Compound; Symmetry; Case; Functional; Surface energy [J/m²]
Nb3AlC2; P63/mmc; (0001) surface; DFT (r2SCAN); 2.5
AlGaZnS4(100); #82; -; DFT (r2SCAN); 0.7